First-principles data

[r²SCAN] Sn (001) (Cmce), 6.5 Å film (remark: doubtful): average DOS within approximately ±0.2 eV of the Fermi level = 0.541 states/eV per atom
[PBE+D3(BJ)] LaCuSbO (P4/nmm): average DOS within approximately ±0.2 eV of the Fermi level = 0.320 states/eV per atom
[PBE] ordered Zr0.4Ti0.6N (001) (C2/m), 9.8 Å film: average DOS within approximately ±0.2 eV of the Fermi level = 0.421 states/eV per atom
[optB86b-vdW] TaW2 (001) (Fmmm), 20.4 Å film: average DOS within approximately ±0.2 eV of the Fermi level = 0.563 states/eV per atom